Calculations on Al2GaN3 (space group Cmc21, orthorhombic) with G0W0 from r2SCAN yield a hole complexity factor (G0W0) of 1.9, a G0W0 hole effective mass along the lightest direction of 0.47 m₀, a G₀W₀ quasiparticle hole mass in the direction of largest mass of 2.98 m₀, an assured N_v*K* for holes from single-shot GW of 1.9 and an assured hole DOS mass m_dh from single-shot GW of 1.64 m₀.
Calculations on zincblende MgS with G0W0 from r2SCAN yield a hole complexity factor (G0W0) of 2.6, a G0W0 hole effective mass along the lightest direction of 1.76 m₀, a G₀W₀ quasiparticle hole mass in the direction of largest mass of 1.76 m₀, an assured N_v*K* for holes from single-shot GW of 2.4 and an assured hole DOS mass m_dh from single-shot GW of 2.96 m₀.
Calculations on SrSbO2Cl (space group Cmcm, orthorhombic) with G0W0 from r2SCAN yield a hole complexity factor (G0W0) of 3.7, a G0W0 hole effective mass along the lightest direction of 1.11 m₀, an assured N_v*K* for holes from single-shot GW of 3.7 and an assured hole DOS mass m_dh from single-shot GW of 6.09 m₀.
With G0W0 from r2SCAN, we obtain for CaMg2Bi2 (space group P-3m1) a hole complexity factor (G0W0) of 0.9, a G0W0 hole effective mass along the lightest direction of 0.14 m₀, a G₀W₀ quasiparticle hole mass in the direction of largest mass of 0.53 m₀, an assured N_v*K* for holes from single-shot GW of 0.9 and an assured hole DOS mass m_dh from single-shot GW of 0.26 m₀.
With G0W0 from r2SCAN, we obtain for MgRbBO3 (space group P213, cubic) a hole complexity factor (G0W0) of 5.6, a G0W0 hole effective mass along the lightest direction of 5.68 m₀, a G₀W₀ quasiparticle hole mass in the direction of largest mass of 5.68 m₀, an assured N_v*K* for holes from single-shot GW of 5.6 and an assured hole DOS mass m_dh from single-shot GW of 15.54 m₀.
With G0W0 from r2SCAN, we obtain for perovskite LuLaO3 a hole complexity factor (G0W0) of 3.1, a G0W0 hole effective mass along the lightest direction of 1.14 m₀, a G₀W₀ quasiparticle hole mass in the direction of largest mass of 2.01 m₀, an assured N_v*K* for holes from single-shot GW of 1.1 and an assured hole DOS mass m_dh from single-shot GW of 1.23 m₀.
Calculations on MgNa2GeO4 (space group Pc, monoclinic) with G0W0 from r2SCAN yield a hole complexity factor (G0W0) of 1.2, a G0W0 hole effective mass along the lightest direction of 3.84 m₀, a G₀W₀ quasiparticle hole mass in the direction of largest mass of 11.07 m₀, an assured N_v*K* for holes from single-shot GW of 1.2 and an assured hole DOS mass m_dh from single-shot GW of 5.22 m₀.